Simulation summary

## Sc2Ge2Te5 (space group P-3m1)
DFT-PBE results
calculated electronic band gap: 0.59 eV